First-principles data

Crystal  Space group  Functional  Average distance from Ca to its 22 nearest neighbors [Å]
SrCa2Cr3Ni3P6  F222  r2SCAN meta-GGA  3.440